Simulation summary

sapphire (aluminum oxide), Ge–O defect pair (Ge_Al–O_i), charge 0, spin 1/2, about C1 symmetry, nucleus: O with 1 O at 1.85 Å and 3 Al at 1.85 to 2.01 Å, part of the defect and with the most spin by HSE06 (remark: this charge is never the stable one) -> ¹⁷O principal hyperfine coupling constant (smallest in magnitude) 32.6 MHz, intermediate-magnitude principal value of the ¹⁷O hyperfine tensor 33.2 MHz, largest-magnitude principal value of the ¹⁷O hyperfine tensor -242 MHz, core contribution to the ¹⁷O Fermi contact term 77.7 MHz
Ag atom dissolved interstitially in amorphous Ta2O5, Fermi level at mid-gap by PBEsol on r2SCAN geometries (remark: not checked against measurements; a learned potential made the glass) -> ground-state charge state 1 e
amorphous-phase InGaZnO4, O atom (bonded to 2 In, 1 Ga and 1 Zn; 3.65 Å from the defect) at an O vacancy holding one H (charge -1; as H on metal; the missing O was bonded to 1 In, 1 Ga and 1 Zn; nearest metals Ga at 1.7 Å, Zn at 1.7 Å, In at 2.4 Å, Ga at 2.6 Å and In at 2.9 Å) by r²SCAN (remark: such values missed their lab check; a learned potential made the glass; it may ionize in a larger cell; metals trap two of the electrons, and in HSE06 such forms are almost never as stable as charge +1) -> electric quadrupole coupling constant C_Q of the O-17 nucleus 1.32 MHz, EFG asymmetry parameter η 0.60
α-cristobalite SiO2(101) with 4.9 single silanols per nm², band of the Si-O stretch of OH bonded to Hf and Si (one mode per cell) at the reacting site after the step O-HfBr3* + H2O → O-HfBr2(OH)* + HBr (earlier: HfBr4 binds at O-H and loses Br as HBr), 1.6 nm² cell by rev-vdW-DF2 (remark: not checked against measurements; the product may have lower forms) -> IR intensity per cell from the dynamic dipole normal to the surface 30 km/mol
bare (110)-oriented GaP substrate, etch step *PH2 + *PH → *P + PH3(g) (PH3 forming from PH2 and a neighbouring PH; once the site has reacted with 3 HCl), 1.25 nm² cell by rev-vdW-DF2//r2SCAN+rVV10 (remark: not checked against measurements; a better way to the gas may need less; the initial surface may have a lower form) -> overall E_a (max. rise from any state to a later one, incl. desorption) 1.98 eV
otherwise H-covered Si(001)-2×1 with rebonded SB steps, reaction CH3* + H* → CH4(g) (recombinative desorption) at the two atoms of the upper terrace's last dimer (Si-CH3 and Si-H), 4.73 nm² cell by HSE06-D3(BJ)//r2SCAN+rVV10 (remark: not checked against measurements; a bare dimer is flat rather than buckled in some state) -> reaction energy with products at infinite separation 1.85 eV, ΔE(ads. products), pre-desorption reaction energy 1.67 eV, energy required to desorb the gaseous product 0.17 eV
ZnO (zinc(II) oxide), In–Li defect pair (In_Zn–Li_Zn), in its lowest form at each charge by HSE06 (remark: not checked against measurements) -> minimum principal component of the elastic dipole tensor for q = 0 (positive = expansive) 1.7 eV, intermediate eigenvalue of the elastic dipole tensor in charge state 0 (positive for lattice expansion) 3.6 eV, largest principal value of the elastic dipole tensor in charge state 0 (positive for lattice expansion) 3.9 eV
clean Ru(0001) surface, C atom (bonded to O and Co, and to 2 Ru of the surface) of intact adsorbed Co(CO)3(NO), coverage 0.99 per nm² by r2SCAN on r2SCAN+rVV10 geometries (remark: partly dissociated, with a bond stretched by over 18%) -> Bader charge on C in the ground state 0.60 e, q_Bader(C) with the core hole (hole charge included) -0.10 e, Bader electrons gained by the adsorbate upon core-hole creation (overestimates the charge transfer) 1.05
elementary step CH3CH2OH* → CH3CH2O* + H* on Cl-covered Ir(111) with 7.8 preadsorbed Cl atoms per nm², 1.03 nm² cell by rev-vdW-DF2 (remark: the layer rearranges into a higher form than its reference, and a lower one may exist; the search may have missed a lower arrangement of the layer) -> length of the breaking O-H bond in the transition state 1.60 Å, transition-state imaginary-mode wavenumber with immobile slab atoms, sign dropped 222 cm⁻¹, q_Bader(ads) at the TS -0.14 e, E_ZPE(TS) − E_ZPE(IS) -0.17 eV
ZrO2(-111) (monoclinic, fluorinated surface, 18.0 F/nm²), reaction Zr(acac)2* + F* + Hacac(g) → Zr(acac)3* + HF(g) at a top Zr atom (originally bonded to 6 F; already out on the surface, 6.4 Å from its lattice site), in a rebuilt form of the surface, 1.33 nm² cell by ωB97M-V//r2SCAN+rVV10 (remark: not checked against measurements; crowded by its periodic images; the surface has many rebuilt forms, and lower ones may exist; the surface is metastable, as it has a lower form) -> ΔE of ligand uptake -0.17 eV
amorphous phase of In-Ga-Zn-O with 3:1:2 cation stoichiometry, O atom (bonded to 1 Ga and 3 Zn; 3.49 Å from the defect) at interstitial H (charge -1; as a hydroxyl; nearest metals Ga at 2.3 Å, Zn at 2.5 Å, In at 2.6 Å, In at 2.8 Å and Zn at 2.8 Å) by HSE06 on r2SCAN geometries (remark: such values missed their lab check; a learned potential made the glass; it may ionize in a larger cell; metals trap two of the electrons, and in HSE06 such forms are almost never as stable as charge +1) -> electric quadrupole coupling constant C_Q of the O-17 nucleus -3.19 MHz
amorphous phase of In-Ga-Zn-O with 5:1:6 cation stoichiometry, In atom (neighbours O at 2.18, 2.23, 2.24, 2.25 and 2.30 Å; H at 1.77 Å; nearest metal Zn at 2.96 Å; 1.77 Å from the defect) at interstitial H (charge -1; as H on metal; nearest metals In at 1.8 Å, In at 1.9 Å, In at 2.8 Å, Ga at 3.1 Å and In at 3.5 Å) by HSE06 on r2SCAN geometries (remark: such values missed their lab check, which had only other elements; a learned potential made the glass; usually not the lowest form at this charge; includes a lasting rearrangement of the glass) -> ¹¹⁵In quadrupolar coupling constant C_Q -239 MHz, EFG asymmetry parameter η 0.43
nitrogen dangling bond with two Ga neighbours and one Al neighbour plus an added F atom, near the interface of Si3N4 grown on the polar faces of Al0.25Ga0.75N, 1.1 Å into the Al0.25Ga0.75N from interface 2, the N face, (000-1), of Al0.25Ga0.75N against Si3N4 by HSE06 (remark: one site in one model; the site was built around H, so may be tight; a lower structure may be missing; a nearby site is lower; a lower state of another sort isn't counted; not checked against measurements) -> binding energy E_b referenced to an isolated F atom, positive for a bound state, with the defect charge unchanged at 0 2.57 eV, E_b vs. free F atom (E_F = E_V of Al0.25Ga0.75N, positive when bound) 2.57 eV
vitreous CaMgSi2O6, one H2 molecule, at one cell's bottleneck, in a ring of 2 Mg, 3 Si and 5 O atoms, centred 2.01 Å from the nearest atom of the undisturbed glass, closest contact H to O 2.16 Å by PBE0-D3(BJ) on r2SCAN+rVV10 geometries (remark: not checked against measurements; a learned potential made the glass; one of the path's saddles is unconfirmed, so the barrier may be too low) -> permeation energy barrier ΔE_perm (top of the easiest pathway through the glass, with the free gas as zero) 0.72 eV, energy barrier for diffusion along the easiest path through the glass (highest point minus lowest-energy site) 0.83 eV
gas-phase addition W((CH3)3CN)2(N(CH3)2)2 + SiH2Cl2 → W(SiH2ClNC(CH3)3)((CH3)3CN)(N(CH3)2)2Cl by r2SCAN-D4//ωB97X-D3(BJ) (remark: not checked against measurements) -> ΔH of reaction at 298 K -61.8 kJ mol⁻¹
W(110)–amorphous HfO2–W(110) junction with O added at an areal density of 6.2 nm⁻², O atom (bonded to 4 Hf at 2.11 to 2.32 Å; 2.5 Å from the defect's centre; 3.5 Å into the amorphous HfO2 from the electrode's outer plane) at H on O's site (1.3 Å outside the electrode's outer plane) in a stack by PBEsol ΔSCF on r2SCAN geometries (remark: atoms' shifts narrowly missed their lab check; one small model of the interface; the stack has a lower, rebuilt form) -> O 1s core-level shift (CLS) referenced to the same atom in the defect-free cell 0.06 eV, initial-state term of ΔE_B(O 1s) relative to the same atom in the defect-free model 0.16 eV, final-state component of the O 1s CLS vs. the same atom in the defect-free cell -0.10 eV
dissociation of adsorbed HCHO into adsorbed HCO and H on N(CH3)2-precovered Mo(110) (4.5 N(CH3)2 per nm²), 1.12 nm² cell by harmonic transition-state theory on optB88-vdW//rev-vdW-DF2 (remark: the same calculation in rev-vdW-DF2 missed its lab check on clean surfaces' barriers; the layer rearranges into a higher form than its reference, and a lower one may exist) -> log10 of the rate constant of the forward reaction in s⁻¹ at 200 °C 7.8, log10 of the rate constant of the forward reaction in s⁻¹ at 300 °C 8.8, log10 of the rate constant of the forward reaction in s⁻¹ at 400 °C 9.4, log10 of the backward rate constant in site⁻¹ s⁻¹ at 300 °C and unit coverages 4.6
bare TiN(100) modified by 2:1 O-for-N replacement (5.6/nm²), recoil ejection of TiO from the surface, kick along the outward normal to the group TiO as a whole with ligands that it shared with its neighbours, which has 3 Ti-N, 2 Ti-O and 1 O-Ti bonds to the surface and whose Ti lies 1.77 Å below the highest atom, 0.71 nm² cell at 0 K, one trajectory after a recoil of 13.95 eV by r2SCAN molecular dynamics -> net potential-energy increase ΔE_p after 8.33 fs 1.28 eV, net potential-energy increase ΔE_p after 17.35 fs 3.44 eV, net potential-energy increase ΔE_p after 27.28 fs 5.19 eV, net potential-energy increase ΔE_p after 38.16 fs 6.13 eV, net potential-energy increase ΔE_p after 49.65 fs 6.35 eV, net potential-energy increase ΔE_p after 62.89 fs 6.86 eV
Al3Zr in I4/mmm, D023 structure by PBEsol on rescaled r2SCAN geometries (remark: not checked against measurements) -> bulk ballistic conductance per unit area along [1-1-1] at 300 K 0.315 ×10¹⁵ S/m²
5-fold site on the GaF3(01-12) surface, ligand transfer F* + HI → I* + HF, which hands I to a top Ga atom (originally bonded to 5 F), 2.01 nm² cell by HSE06-D3(BJ)//r2SCAN+rVV10 (remark: r2SCAN+rVV10 missed its lab check on barriers; a barrierless path may exist; a lower path may exist; the saddle may be that of another motion) -> energy barrier from the adsorbed state 0.76 eV, saddle-point energy relative to the separated reactants -0.14 eV, E_a,rev (from the adsorbed products) 0.02 eV
β-Si3N4(0001) with 6.0 NH2 and 6.0 NH per nm², band of the C-H stretch of CH2 bonded to C and N (mixed with the symmetric C-H stretch of CH3 bonded to N; the lower in wavenumber of 2 such; 2 modes per cell) at the reacting site before the step N-Hf(NH2)(NEtMe)2* + NH3 → N-Hf(NH2)2(NEtMe)* + HNEtMe (earlier: Hf(NEtMe)4 binds at N-H and loses NEtMe as HNEtMe, then NH3 replaces the grafted group's NEtMe with NH2, releasing HNEtMe), 1.5 nm² cell by PBEsol (remark: not checked against measurements) -> IR intensity per cell from the dynamic dipole normal to the surface 13 km/mol
gas-phase dissociation Ni(CO)2(NCMe) → Ni(CO)(NCMe) + CO, NCMe: acetonitrile by CCSD(T)//ωB97X-D3(BJ) (remark: not checked against measurements; some of this molecule's thresholds have a large triples correction) -> bond strength (BDE, 0 K) 1.19 eV
a single Pd adatom on diamond(111), with one H on each top C atom by r2SCAN+rVV10 (remark: this method missed its lab check on barriers) -> minimum activation energy for surface diffusion by hopping 0.051 eV
thermal ABC-type ALD of CoAl (A = Co2(CO)8, B = AlCl3, C = H2) on Al/Co-terminated CoAl(110), doses: 10 Pa for 2 s then 100 Pa for 10 s then 100 Pa for 10 s, with 5 s purges by a mean-field microkinetic model on rev-vdW-DF2 (worse than guessing on published processes) (remark: this model missed its lab check; growth from the precursor alone may be false; the model has no sink for the precursor's carbon, so any that stays limits growth; by-products leave only because the model's crowding weakens their binding; unlimited, CVD-like growth from an endless supply of gas, off the film's composition, with solid C favoured) -> net Al gain per ALD cycle at a substrate temperature of 100 °C 0.0057 atoms/nm², net Al gain per ALD cycle at a substrate temperature of 200 °C 0.014 atoms/nm², net Al gain per ALD cycle at a substrate temperature of 300 °C 0.011 atoms/nm²